DFT results

According to PBEsol+D3, CaSr2BaS4 (Cmmm, orthorhombic) (ε_biax = -2% in the (001) plane) (remark: doubtful) has a me* of 0.38 mₑ.
At the PBEsol level, hexagonal Gd2O3 (P-3m1) (-0.8% biaxial strain in the (11-20) plane) (remark: doubtful) shows a me* of 3.15 mₑ.
At the HSE06+D3 level, C4H9N (P21/c, monoclinic) shows a me* of 1.24 mₑ.
At the GLLB-SC level, Sc2S2Te (Immm, orthorhombic) (ε_biax = +3% in the (001) plane) shows a me* of 0.69 mₑ.
According to r²SCAN, Zn6MgTe7 (R3m, rhombohedral) has a me* of 0.12 mₑ.
According to PBEsol, H6VO3F3 (R3m, rhombohedral) (at p = 3 GPa) (remark: doubtful: the gap is so narrow that the bands may be inverted) has a me* of 6.88 mₑ.
According to r²SCAN, Cd2B2SiO7 (P-421m, tetragonal) has a me* of 0.40 mₑ.
At the HSE06 level, Cd3S2Te (Cm, monoclinic) (ε_biax = +1.5% in the (001) plane) shows a me* of 0.14 mₑ.
According to PBEsol, Mg2Pb3Se3S2 (Imm2) (-1.5% uniaxial strain along [100]) has a me* of 0.24 mₑ.
At the r2SCAN+D3(BJ) level, alpha-N (Pa-3) (at 0.5 GPa) (remark: doubtful: the pseudopotential, basis or grid may have caused an error) shows a me* of 1.50 mₑ.
At the r²SCAN level, tetragonal lanthanum vanadate (-2% strain applied along the [100] axis) shows a me* of 1.22 mₑ.
According to mBJ, Bi2Si2O7 (C2/m, monoclinic) (ε_biax = +0.5% in the (001) plane) has a me* of 0.83 mₑ.
According to rVV10, C2H6N10O2 (P-1, triclinic) (ε_biax = +1% in the (001) plane) (remark: doubtful) has a me* of 4.57 mₑ.
At the HSE06 level, RbSc2TlSe4 (P-6m2) (on the lattice of RbY2TlSe4) (remark: doubtful) shows a me* of 1.11 mₑ.
According to HSE06, TlCs2Cl5 (I4mm, tetragonal) ([110] axis strained by +1.5%, remaining dimensions unchanged) has a me* of 0.73 mₑ.
According to mBEEF, C6H7FO3 (P1, triclinic) (at p = 4 GPa) has a me* of 1.89 mₑ.
According to HLE17, Zr2HfSe6 (P-31c, trigonal) has a me* of 0.61 mₑ.
At the HSE06 level, ZnS (P3m1) shows a me* of 0.20 mₑ. Experiment gives ZnS (phase not stated) an electron mass of 0.27 m_e.
According to r²SCAN, Pb7STe6 (C2/m, monoclinic) (ε_biax = +0.5% in the (001) plane) has a me* of 0.21 mₑ.
At the PBEsol level, thoreaulite (SnTa2O6) (remark: doubtful) shows a me* of 1.52 mₑ.
At the r²SCAN level, MnCaF6 (Fm-3m, cubic) (remark: doubtful) shows a me* of 2.23 mₑ.
According to r²SCAN, MnCdSe2 (Cm, monoclinic) (ε_biax = +1.6% in the (001) plane, all other strains zero) has a me* of 0.16 mₑ.
At the M06-SX level, Mg3Cd3SSe5 (P3m1, trigonal) shows a me* of 0.17 mₑ.
At the PBEsol level, CdZnK6H10 (I-42m, tetragonal) (ε_biax = -2% in the (001) plane) shows a me* of 0.58 mₑ.
According to r2SCAN+rVV10, SnZrTi2S8 (P2/m, monoclinic) (remark: doubtful) has a me* of 0.50 mₑ.
According to r²SCAN, Ir2VYSb2 (Pmn21, orthorhombic) has a me* of 1.22 mₑ.
At the HSE06+D3 level, C5H8S3 (C2/c, monoclinic) shows a me* of 1.93 mₑ.
At the r2SCAN+rVV10 level, Sn2HfS5Se (Cm, monoclinic) shows a me* of 0.90 mₑ.
At the WC level, AgScCa2S4 (P2/m, monoclinic) (remark: doubtful) shows a me* of 0.53 mₑ.
At the HISS level, rhombohedral bismuth telluride (+1.6% strain applied along the [0001] axis) shows a me* of 0.13 mₑ. Experiment gives unstrained Bi2Te3 (tetradymite, R-3m) an electron mass of 0.58 m_e (density-of-states).
At the r²SCAN level, InGaAl3P5 (R3m) (+2.4% biaxial strain in the (0001) plane) shows a me* of 0.18 mₑ.
According to r2SCAN+rVV10, orthorhombic lead zirconate (ε_biax = +1% in the (001) plane) has a me* of 0.38 mₑ.